Simulation summary

Within TASK on r2SCAN geometries, germanium-doped P6₃mc GaN with 1.39% substitution on the nitrogen sublattice (6.1×10²⁰ dopant atoms/cm³) (without spin-orbit coupling, periodic arrangement of neutral dopant atoms, undoped bulk r2SCAN cell dimensions) (remark: not checked against measurements) is found to have a computed mean energy of the majority-spin Ge p level in the gap (above the valence band edge) of 0.79 eV, a computed bottom of the majority-spin Ge p level in the gap (above the valence band edge) of 0.71 eV, a computed top of the majority-spin Ge p level in the gap (above the valence band edge) of 0.87 eV, an in-gap Ge p-level filling (majority spin) of 100 % and a share on Ge of the majority-spin Ge p level in the gap of 29 %.

Within ωB97M(2)//PBE0-D3(BJ), the gas-phase reaction W((CH3)3CN)2(N(CH3)2)2 → W((CH3)3CN)2(N(CH3)2) + N(CH3)2 (remark: not checked against measurements) is found to have a 298 K enthalpy of reaction of 359.9 kJ/mol.

A Ga atom (neighbours O at 1.84, 1.86, 1.89 and 1.90 Å; nearest metal Ga at 3.18 Å) in amorphous Ga2O3 (defect-free, quenched sample 3) was studied in HSE06 ΔSCF on r2SCAN geometries (remark: not checked against measurements; a learned potential made the glass), where its XPS chemical shift ΔE_b of the Ga 2p level relative to its mean in the defect-free film equals 0.03 eV.

A Si atom (bonded to 1 H at 1.48 Å, 1 O at 1.66 Å and 2 Si at 2.35 to 2.36 Å; 0.4 Å into the Si from the Si/SiO2 interface at the channel's upper face) in a stack of HfO2/nitrided SiO2/Si(001) was studied in HSE06 ΔSCF (remark: atoms' shifts narrowly missed their lab check; one small model of the interface; the frozen core made Si's shifts 12% too large in test molecules), where its Si 2p chemical shift from the average binding energy in the bulk-like region of the elemental Si equals 1.06 eV.

Within r2SCAN+rVV10, the band of the Mo-F stretch of F bonded to Mo (2 modes per cell) at the reacting site before the step O-MoF5* + H2O → O-MoF4(OH)* + HF (earlier: MoF6 binds at O-H and loses F as HF) on hydroxyl-covered (0001) face of alpha-Al2O3 with 15.3 bridged OH groups/nm² (1.4 nm² supercell) (remark: such values missed their lab check in r2SCAN+rVV10) is found to have a harmonic band position averaged over modes with intensities as weights of 690 cm⁻¹ and a harmonic wavenumber with deuterium substituted for hydrogen of 684 cm⁻¹.

Within r2SCAN+rVV10, the etch step (*O)SiF3 + HBr(g) → *OH + SiBrF3(g) (HBr breaking the last Si-O back bond; once the site has reacted with 2 HF) on (101)-oriented α-cristobalite SiO2 with 4.9 single surface silanol groups per square nanometer (1.63 nm² supercell) is found to have an outward surface dipole change per cell from before to after the step, with any gas-phase product removed of 0.11 e Å.

Ir(acac)(CO)2 + SiH4 → IrH(SiH3)(acac)(CO)2 (oxidative addition, gas phase) (acac: acetylacetonate) was studied in ωB97X-D3(BJ), where its q(Ir) (Hirshfeld, reactant 1) equals 0.09 e, its length of the silicon–hydrogen bond that reacts in the second reactant equals 1.48 angstrom, its MBO of the reacting Si–H bond in reactant 2 equals 0.96 and its Hirshfeld charge of the silicon atom in the second reactant equals 0.29 e.

Within rev-vdW-DF2 on r2SCAN+rVV10 geometries, one He atom on free-standing pristine monolayer 1H-WSe2 (remark: r2SCAN+rVV10 missed its lab check on the few such cases measured; the top may be in a higher spin state; partly strain, at r2SCAN+rVV10's lattice constant) is found to have a saddle-point energy for passage through the sheet, referenced to the gas phase of 4.93 eV, a permeation barrier from the physisorbed state of 4.96 eV and a barrier height from the potential well within the aperture to the top of the permeation energy profile of 0.13 eV.

gaseous Ti(NMe2) (name: (dimethylamido)titanium) was studied in CCSD(T)//ωB97X-D3(BJ) (remark: not checked against measurements), where its vertical photodetachment energy of the anion equals 0.88 eV.

A surface Rh atom (bonded to 9 Rh, and to C of the adsorbate; level with the adsorbate-free surface's top heavy atom; one of 3 alike) beside reacted AlMe2(OiPr) (split into C4H10AlO (on Rh) and CH3 (on Rh)) on bare Rh(111) slab (surface coverage 1.01 nm⁻²) was studied in r2SCAN+rVV10 (remark: other products may be lower), where its min. Rh-Rh bond distance equals 2.63 angstrom, its largest bonded Rh–Rh distance equals 2.71 angstrom and its distance from surface Rh to the bonded C atom of the adsorbate equals 2.24 angstrom.

Within rev-vdW-DF2, the band of the umbrella of CH3 bonded to Si (one mode per cell) at the reacting site after the step N-H* + SiMe2(NMe2)2 → N-SiMe(NMe2)2* + CH4 on β-Si3N4(0001) with NH2 and NH coverages of 6.0 and 6.0 nm⁻² (1.5 nm² supercell) (remark: such values missed their lab check in r2SCAN+rVV10; the product may have lower forms) is found to have a vibrational frequency in the harmonic approximation of 1237 cm⁻¹.

Within HSE06 on r2SCAN geometries, an In atom (bonded to 5 O; 3.35 Å from the defect) at interstitial H (charge -1; as a hydroxyl; nearest metals Ga at 2.4 Å, Zn at 2.7 Å, In at 2.7 Å, Ga at 2.9 Å and Ga at 3.0 Å) in InGaZnO4 (amorphous) (remark: such values missed their lab check, which had only other elements; a learned potential made the glass; metals trap two of the electrons, and in HSE06 such forms are almost never as stable as charge +1; includes a lasting rearrangement of the glass) is found to have a ¹¹⁵In NMR quadrupolar coupling parameter C_Q of 250 MHz.

The reaction [C6H5N]H* + Ti(NMe2)4 → [C6H5N]Ti(NMe2)3* + HNMe2 (Ti(NMe2)4 = tetrakis(dimethylamido)titanium) at a full inhibitor layer of aniline (bound by aniline → C6H6N* + ½ H2; 1.9 per nm²) on Ru(0001) (clean surface) (1.57 nm² surface unit cell) was studied in r2SCAN+rVV10 (remark: not checked against measurements), where its energy of the transition state with respect to the separated reactants equals -0.31 eV, its E_TS − E_IS, with the adsorbed state as initial state (IS) equals 0.67 eV, its E(adsorbed products) − E(separated reactants) equals -1.16 eV and its reaction energy from the separated reactants to the separated products equals -0.79 eV.

Within hybrid DFT (HSE06), an O vacancy near the interface of amorphous Al2O3 on β-Ga2O3(-201) (4.4 Å into the amorphous Al2O3 from interface 2, at a site bonded to 3 Al) (remark: one site in one model; shallow levels aren't counted; a nearby site is lower; a lower state of another sort isn't counted; a lower structure may be missing) is found to have a stable charge with the Fermi level at the VBM of β-Ga2O3 of 2 e and a stable charge with the Fermi level at the CBM of β-Ga2O3 of 1 e.

Al0.75Sc0.25N (wurtzite), Zr content 12.5% of cation sites, compensating cation vacancies 4.17% of cation sites (stress-free, single Al28Sc12Zr6N48 special quasirandom structure, collective polarization reversal through the hexagonal-BN-like intermediate) was studied in HSE06 on r2SCAN+rVV10 geometries, where its computed bandgap energy (at the transition state) equals 2.9 eV.

The reaction MoCl5 → MoCl4* + Cl* at a full inhibitor layer of 1-hexene (bound by BuCHCH2 → C6H11* + ½ H2; 3.4 per nm²) on W(110) (clean surface) (1.48 nm² periodic slab, gas held at 10 Pa) was studied in transition-state theory on rev-vdW-DF2//r2SCAN+rVV10 (remark: not checked against measurements; from a constrained structure, not a true saddle; other bonds change too; the adsorbed precursor is ionized, so this holds only at about one per cell; the inhibitors move aside, over an unknown barrier; the rate leaves out the wait in a deeper state, so may be far too fast; the top may be a constrained point on the way into the layer; with estimated vibrations), where its log₁₀ of the net reaction rate per surface site (s⁻¹) at 250 °C, side reactions ignored equals 3.5, its log₁₀ of the net reaction rate per surface site (s⁻¹) at 400 °C, side reactions ignored equals 4.1 and its log₁₀ of the net reaction rate per surface site (s⁻¹) at 550 °C, side reactions ignored equals 3.9.

An O atom (neighbours Zn at 1.95 Å (which has 4 O), In at 2.03 Å (6 O), In at 2.06 Å (5 O); 2.58 Å from the defect) at interstitial H (charge -1; as H on metal; nearest metals Ga at 1.6 Å, In at 2.1 Å, Ga at 2.9 Å, Ga at 3.3 Å and Ga at 3.7 Å) in In-Ga-Zn oxide (amorphous, 2:1:1 metal atomic ratio) was studied in HSE06 on r2SCAN geometries (remark: such values missed their lab check; a learned potential made the glass; usually not the lowest form at this charge; includes a lasting rearrangement of the glass), where its ¹⁷O quadrupolar coupling constant C_Q equals 5.47 MHz and its quadrupolar asymmetry equals 0.50.

a single Lu vacancy at the Lu-terminated LuSi(010) surface (CrB type) (without reconstruction, thermodynamically most stable termination) was studied in DFT (r2SCAN) (remark: not checked against measurements; uses lower magnetic states in which it wasn't relaxed; this ideal face wouldn't be stable in equilibrium), where its Vineyard pre-exponential factor of the jump rate across [001] equals 16 THz and its size of the imaginary frequency along the reaction coordinate at the transition state, jump across [001] equals 1.5 THz.

An O atom (of a hydroxyl; neighbours Zn at 2.08 Å (which has 4 O), In at 2.18 Å (5 O), In at 2.35 Å (6 O); H at 0.985 Å; 0.99 Å from the defect) at interstitial H (charge +1; as a hydroxyl; nearest metals In at 2.5 Å, In at 2.7 Å, Zn at 2.7 Å, In at 2.9 Å and In at 3.1 Å) in In-Ga-Zn oxide (amorphous, 10:1:1 metal atomic ratio) (1 eV broadening, energies calibrated against the measured ZnO peak) was studied in r2SCAN with half a core hole (remark: not checked against measurements; a learned potential made the glass), where its O K-edge absorption cross section at the 1st of 2 peaks equals 1.27 Mb and its oxygen K-edge photoabsorption cross section at peak 2 of 2 equals 1.03 Mb.

Within ωB97M-V//ωB97X-D3(BJ), F⁺ fragment ion production via e⁻ + CrOF3 → CrOF2 + F⁺ + 2e⁻ in the gas phase (remark: not checked against measurements) is found to have a thermochemical threshold E_th(0 K) of 20.83 eV.

an MFM capacitor at 0 V (ferroelectric: tetragonal P4mm KNbO3 (001), both electrodes: Ag (001)) (film: 16 cation layers, terminations: NbO2 (bottom) and KO (top), electrodes: fcc Ag strained to the film, model: abrupt single-domain, polarization: up, spontaneously reversed from down) was studied in r2SCAN+rVV10 (remark: not checked against measurements), where its perpendicular strain ε_⊥ at the centre of the film, measured from bulk with the same in-plane lattice equals 0.9 % and its average out-of-plane polar displacement of cations relative to anions in the bulk equals 0.14 angstrom.

polar orthorhombic (Pca21) Hf0.5Zr0.5O2 with Ga on 12.5% of the cation sites and Nb on 12.5% of the cation sites (zero external stress, single Hf12Zr12Ga4Nb4O64 SQS cell, concerted ferroelectric switching via tetragonal geometry) was studied in r2SCAN+rVV10 (remark: not checked against measurements; the tetragonal structure is distorted), where its polarization switching barrier equals 15.2 meV per formula unit, its total energy change on polarization reversal with the dopant configuration frozen equals -13.1 meV per formula unit and its ferroelectric polarization P_s along c, half of the total reversal 2P_s equals 34.5 μC cm⁻².

Within DFT (r2SCAN), the 14 non-hydroxyl O atoms (those within 4 Å of the defect) at interstitial H (charge -1; as a hydroxyl; nearest metals In at 2.7 Å, In at 2.7 Å, Ga at 2.9 Å, In at 3.0 Å and In at 3.0 Å) in amorphous In-Ga oxide (In:Ga = 1:1) (remark: not checked against measurements; a learned potential made the glass; metals trap two of the electrons, and in HSE06 such forms are almost never as stable as charge +1; without the cell's charged background, about 0.2 eV higher per unit of positive charge) is found to have an initial-state ⟨E_B(defect) − E_B(no defect)⟩ for the O 1s level of the same atoms of -0.08 eV.

A C atom (bonded to 3 H and N) of gaseous methylhydrazine (MeNHNH2) (molecule in isolation) was studied in r2SCAN on r2SCAN+rVV10 geometries, where its C Bader charge (ground state) equals 0.37 e and its atoms-in-molecules (AIM) charge on C with the core vacancy present and its charge counted equals -0.75 e.

Within r2SCAN on r2SCAN+rVV10 geometries, a vacancy on the O sublattice at the 180° ferroelectric domain wall on (100) in polar orthorhombic (Pca2₁) HfO2 (unflipped tetragonal distortion, zero polar-layer shift across the wall, q = 0, defect at x = 0.25, y = 0.25, z = 0.25 of the nonpolar parent cell, 4-fold O site, areal density 1/(51 Å²) on the wall, wall migration with oxygen remaining in the same tetrahedral hole) (remark: not checked against measurements; the fixed cell favours places midway through a step; depends on the cell's width) is found to have a barrier to the wall stepping through the defect in the more favorable direction of 0.287 eV, a domain-wall step barrier through the defect, harder direction of 0.323 eV, an overall DW propagation barrier across the defect site (easier direction) of 0.372 eV and a ΔE_barrier for the DW to pass the defect, overall, harder direction of 0.411 eV.

ZrO2 in the monoclinic P21/c structure with 1.56% O-site vacancies, uncompensated (lattice-matched to the (001) plane of the polar phase at 0% biaxial strain, in its own lowest-energy orientation, Zr32O63 supercell) was studied in DFT (r2SCAN) (remark: not checked against measurements), where its minimum pseudocubic lattice parameter equals 5.073 angstrom, its intermediate pseudocubic lattice parameter equals 5.284 angstrom and its maximum pseudocubic lattice parameter equals 5.298 angstrom.

Within hybrid DFT (HSE06), N on O's site in amorphous In-Zn oxide (In:Zn = 1:3) (at an O site originally bonded to Zn at 1.95 Å, Zn at 1.98 Å, Zn at 2.01 Å, In at 2.22 Å) (remark: a learned potential made the glass; not checked against measurements, and a related check on crystals missed; the RPA puts such levels lower in energy; one site in one model) is found to have a charge-state transition level (-/+) under the CBM of 1.04 eV.

Within ωB97M-V/SMD//B3LYP-D4 with 12 explicit outer waters, aqueous [Ga(N2H5)(OH)(H2O)4]³⁺ (octahedral, singlet, ligand bound by 1 amine N, protonated at amine N; ligand, in any protonation state: hydrazine) is found to have a total IAO charge on the outer water molecules of 0.73 e.

the perovskite phase of CaTiO3 ((110) thin film at a biaxial misfit strain of -2%, Pnma symmetry) was studied in DFT-PBEsol (remark: not checked against measurements), where its softest optical mode frequency at Γ (20 atoms per cell, LO-TO splitting not included) equals 33 cm⁻¹ and its frequency of the highest zone-center optical mode (20 atoms per cell, no LO/TO splitting) equals 814 cm⁻¹.

Within r2SCAN with HSE06 band edges, a La-for-Si substitution in hafnium(IV) silicate (HfSiO4) (I41/amd, No. 141) (using elemental reference phases for the atomic chemical potentials) (remark: not converged with the cell's size; not checked against measurements) is found to have a formation energy ΔE_f with the Fermi level at the center of the bandgap of 4.53 eV and a most stable charge state with the Fermi level at midgap of -1 e.

the reaction Rh(SiH3)(CO)3(g) + e⁻ → Rh(SiH3)(CO)2⁻(g) + CO⁺(g) + e⁻ was studied in PBE0-D3(BJ)//ωB97X-D3(BJ) (remark: not checked against measurements), where its thermochemical threshold E_th(0 K) equals 13.76 eV.

Within ωB97M-V/SMD//B3LYP-D4, the third intermediate in the aqueous cleavage of the Si-N bond of SiH(NH2)2-NHSiH3 (a cluster model of hydrogen-rich nitride or polysilazane) by water (helped by H3PO4) (3 further explicit waters, etchant at 1 mol/L, associative path; at this point: adduct) is found to have a Wiberg bond order (WBO) of the silicon–nitrogen bond to the leaving group of 0.66, an IAO atomic charge at the Si centre of 1.49 e and an IAO charge on the leaving N of -1.17 e.